DFT results

LaAu4Ag2 in I4/mmm was studied in SG4, where its density of states within about 0.2 eV of the Fermi energy equals 0.545 states/eV per atom.
Within r²SCAN, the Ca-Cu compound CaCu2 in Imma is found to have a density of states within about 0.2 eV of the Fermi energy of 0.369 states/eV per atom, a direction-averaged Drude plasma frequency of 5.073 eV and a directionally averaged resistivity–mean free path product of 13.82 10⁻¹⁶ Ω m².
the Y-Au-Mg compound YAu2Mg2 in I4/mmm (lattice fixed to that of YAu2Al2) was studied in DFT-LDA, where its density of states within about 0.2 eV of the Fermi energy equals 0.527 states/eV per atom.
Within r2SCAN+SOC, the titanium hafnium carbide Ti2HfC3 in Immm is found to have a density of states within about 0.2 eV of the Fermi energy of 0.130 states/eV per atom.
Within HSE, the Al-Ti compound AlTi5 in P-6m2 (under 10 GPa pressure) is found to have a density of states within about 0.2 eV of the Fermi energy of 0.507 states/eV per atom.
the scandium oxide ScO2 in P-1 was studied in HSE, where its density of states within about 0.2 eV of the Fermi energy equals 0.108 states/eV per atom.
Cu3Au-type Pt3In (+1.5% strain applied along the [111] axis) was studied in HSE, where its density of states within about 0.2 eV of the Fermi energy equals 0.592 states/eV per atom, its ⟨v_F⟩ equals 4.954 10⁵ m/s, its E_strained − E_unstrained equals 2.304 meV per atom and its uniaxial stress (tension positive) equals 3.284 GPa.
the magnesium hafnium carbide MgHf3C in Pm-3m (lattice fixed to that of MgTi3C) was studied in BLYP, where its density of states within about 0.2 eV of the Fermi energy equals 0.413 states/eV per atom.
H2Hg2O3 in P-3m1 (lattice fixed to that of H2Cd2O3) was studied in r²SCAN, where its density of states within about 0.2 eV of the Fermi energy equals 0.187 states/eV per atom.
Within r2SCAN+SOC, Ba2Cu in I4/mmm is found to have a density of states within about 0.2 eV of the Fermi energy of 0.820 states/eV per atom and a ⟨v_F⟩ of 4.087 10⁵ m/s.
Within vdW-DF3-opt1, the Mg-In compound MgIn2 in Cmmm is found to have a density of states within about 0.2 eV of the Fermi energy of 0.422 states/eV per atom.
Within r²SCAN, the V-Au compound VAu in P4/nmm is found to have a density of states within about 0.2 eV of the Fermi energy of 0.597 states/eV per atom, a ⟨v_F⟩ of 3.930 10⁵ m/s, a spin polarization P close to the Fermi level of 28.04 % and a largest local magnetic moment (spin contribution) of 0.834 μB.
CaYS2 in R-3m was studied in rev-vdW-DF2, where its density of states within about 0.2 eV of the Fermi energy equals 0.328 states/eV per atom and its ⟨v_F⟩ equals 6.791 10⁵ m/s.
Within DFT-LDA, the Ru-Rh-Pd compound RuRh2Pd in P4/mmm is found to have a density of states within about 0.2 eV of the Fermi energy of 1.138 states/eV per atom and a ⟨v_F⟩ of 4.421 10⁵ m/s.
MgSc2O in R3m was studied in WC, where its density of states within about 0.2 eV of the Fermi energy equals 0.759 states/eV per atom and its ⟨v_F⟩ equals 2.640 10⁵ m/s.
the niobium nitride Nb4N5 in I4/m (-0.75% strain applied along the [100] axis) was studied in BLYP, where its density of states within about 0.2 eV of the Fermi energy equals 0.221 states/eV per atom.
Within HISS, the chromium tin oxide CrSnO2 in P6_3/mmc (+0.75% (11-20) biaxial strain) is found to have a density of states within about 0.2 eV of the Fermi energy of 0.079 states/eV per atom, a spin polarization P close to the Fermi level of -0.97 %, a largest local magnetic moment (spin contribution) of 2.663 μB, an E_strained − E_unstrained of 1.144 meV per atom and an average in-plane stress (σ_xx + σ_yy)/2 (tensile > 0) of 2.288 GPa.
the Nb-Cd compound NbCd3 in Pm-3m was studied in AM05, where its density of states within about 0.2 eV of the Fermi energy equals 0.442 states/eV per atom and its ⟨v_F⟩ equals 4.613 10⁵ m/s.
Ti2CGe in R3m was studied in r²SCAN, where its density of states within about 0.2 eV of the Fermi energy equals 0.430 states/eV per atom, its ⟨v_F⟩ equals 4.733 10⁵ m/s, its direction-averaged Drude plasma frequency equals 4.874 eV, its in-plane Drude plasma frequency equals 5.510 eV, its c-axis Drude plasma frequency equals 3.249 eV and its directionally averaged resistivity–mean free path product equals 12.00 10⁻¹⁶ Ω m².
Ta2Mo in P-3m1 was studied in DFT-LDA, where its density of states within about 0.2 eV of the Fermi energy equals 0.957 states/eV per atom.
the Hf-Pd-Ag-Ga compound HfPdAgGa in F-43m was studied in MS-PBEl, where its density of states within about 0.2 eV of the Fermi energy equals 0.350 states/eV per atom and its ⟨v_F⟩ equals 5.709 10⁵ m/s.
Within SCAN+rVV10, the lanthanum scandium sulfide LaSc3S4 in Pm-3m (+1.5% (001) biaxial strain) is found to have a density of states within about 0.2 eV of the Fermi energy of 0.577 states/eV per atom, an E_strained − E_unstrained of 4.650 meV per atom and an average in-plane stress (σ_xx + σ_yy)/2 (tensile > 0) of 3.412 GPa.
Within GGA-PBEsol, AuPbAs in P3m1 (on the lattice of AuSnAs) is found to have a density of states within about 0.2 eV of the Fermi energy of 0.459 states/eV per atom and a ⟨v_F⟩ of 9.898 10⁵ m/s.
Within r2SCAN+D3(BJ), H2I3 in Fdd2 is found to have a density of states within about 0.2 eV of the Fermi energy of 0.495 states/eV per atom.